Computed values

PBEsol on HSE06 geometries gives Ti on Hf's site next to Y on Hf's site in HfZrO4 in Pc (polar orthorhombic phase, Hf and Zr in alternate (001) planes, charge 0, spin 1/2, about C1 symmetry, nucleus: Zr with 7 O at 2.03 to 2.25 Å, 3.18 Å from the atom with the most spin) (remark: hardly checked against measurements for such a metal; a lower, rearranged state exists; the isotropic part is numerically unsure by about 3 MHz; the isotropic part lacks core polarization) a ⁹¹Zr isotropic hyperfine coupling constant of 2.72 MHz.
r2SCAN gives interstitial Ga at the 90° Shockley partial in Si in Fd-3m (Burgers vector 1/6⟨112⟩, line along ⟨110⟩, glide plane (111), core structure: glide set, with the single-period reconstruction, one defect per 15.4 Å of line) (remark: not checked against measurements) a core-site defect level (+1/0) above bulk Ev of 0.27 eV and a core-site defect level (0/-1) above bulk Ev of 0.51 eV.
PBEsol on HSE06 geometries gives the vacancy-zinc pair (Vac_{As}–Zn_{Ga}) in GaAs (charge -1, spin 1/2, about Cs symmetry, nucleus: Zn with 3 As at 2.39 to 2.40 Å, part of the defect, 4.12 Å from the atom with the most spin) (remark: this charge is never the stable one) a CQ(⁶⁷Zn) of 51.0 MHz and a Voronoi spin population of the atom of 0.006 electrons.
r2SCAN molecular dynamics gives the recoil ejection of Cl from the surface of clean Al(111) surface after addition of 7.3 Cl/nm² (topmost Cl, bonded to 1 surface Al atom, initial velocity along the outward normal, 0.83 nm² supercell, T = 0 K) (remark: this method missed its lab check on differences between elements' cohesive energies; from the kinematics of one elastic head-on hit from behind, so not a sputtering threshold) a He ion energy required to give the threshold recoil in a head-on elastic collision of 17.5 eV, a Ne ion energy required to give the threshold recoil in a head-on elastic collision of 6.91 eV, an Ar ion energy required to give the threshold recoil in a head-on elastic collision of 6.41 eV, a Kr ion energy required to give the threshold recoil in a head-on elastic collision of 7.65 eV, a Xe ion energy required to give the threshold recoil in a head-on elastic collision of 9.54 eV and an electron energy at which the maximum energy transfer T_max equals the threshold recoil energy of 94.5 keV.
harmonic transition-state theory on rev-vdW-DF2 gives the reaction SiH3N(CH3)2* → SiH2N(CH3)2* + H* on Ni/Si-terminated NiSi(111) precovered with 1.9 dmap per nm² (1.54 nm² cell, dmap: 1-dimethylamino-2-propoxide) (remark: this method missed its lab check on clean surfaces' barriers; the layer has a lower arrangement that the search missed; any barrier to entering the layer is left out; may be too fast, as any rise to the separated fragments isn't counted) a log10 of the probability of reaction per impinging gas molecule at 300 °C, provided the layer does not block it of 0.0.
r2SCAN+rVV10 gives the etch step (*CH2)Si(CH3)3 + HF(g) + NH3(g) → *CH3 + NH3(g) + SiF(CH3)3(g) (HF breaking the last Si-C back bond, with NH3 as the proton's relay) on hydroxylated α-cristobalite SiO2(101) (4.9 OH/nm², single silanols) (supercell cross-section 1.63 nm²) (remark: the saddle covers only part of the step) a transition-state shift in the cell's outward dipole moment, referenced to the surface before the step of 0.00 e Å.
r2SCAN molecular dynamics gives the recoil ejection of Br from the surface of Br-modified hydroxylated m-HfO2(-111) (2.3 terminal + 2.3 bridging OH/nm², 3.1 OH/nm² replaced by Br) (Br recoil perpendicular to and away from the surface, site 0.29 Å below the outermost atom, 2 Br–Hf surface bonds, cell area 1.31 nm², 0 K) (remark: not checked against measurements; it probably comes clear as an ion, and the cost of making it neutral is counted) an estimated asymptotic outward kinetic energy of Br for an initial recoil energy of 6.028 eV of 0.01 eV.
DD-RSH-CAM predicts that interstitial boron (B_{i}) in AlSb (remark: a charge may not be stable; a lower state may be missing; spin-orbit coupling matters here, and is left out; this method missed its lab check) has a (2−/1−) level relative to the valence band maximum of 1.58 eV and a (2−/1−) level's depth below the conduction band minimum of 0.21 eV.
RPBE//rev-vdW-DF2 predicts that the reaction H2O* → OH* + H* on Ir(111) precovered with 1.9 (MeCp) per nm² (1.61 nm² cell) (remark: not checked against measurements) has a ΔE_rxn (species adsorbed separately) of 0.45 eV.
r2SCAN+rVV10 predicts that ZnEt2 adsorbed on bare α-Al2O3(1-102) (intact molecule, surface coverage 0.82 nm^-2) has a min. d(Zn–Al), adsorbate Zn to surface Al of 2.53 angstrom, a min. d(C–Al), adsorbate C to surface Al of 2.32 angstrom, a min. d(Zn–O), adsorbate Zn to surface O of 2.18 angstrom, a largest change in Zn-C bond length on adsorption of 0.106 angstrom and a largest change in C-H bond length on adsorption of 0.017 angstrom.
HSE06 ΔSCF on r2SCAN geometries gives the oxygen-silicon pair (O_{i}–Si_{C}) in 4H-SiC in P6_3mc, #186 (4H polytype, charge -2, on the C site with 4 Si at 1.88 to 1.90 Å, atom: Si with 4 Si at 2.13 to 2.16 Å and 1 O at 2.21 Å, part of the defect) (remark: such values missed their lab check; the frozen core may make Si's shifts 10 to 20% too large) a Si 2p core-level binding energy shift relative to the average over Si sites in the perfect crystal of -4.00 eV.
RPBE//rev-vdW-DF2 predicts that the reaction SiH3N(CH3)2* → SiH2N(CH3)2* + H* on Si-terminated MnP-type RhSi(011) (axes b < a < c) precovered with 3.8 CH2CHCH2 per nm² (cell cross-section 1.58 nm^2) (remark: the layer has a lower arrangement that the search missed; the layer rearranges into a higher form than its reference, and a lower one may exist; any barrier to entering the layer is left out) has a transition-state level on the energy profile, with the gas-phase reactant as zero of 0.31 eV.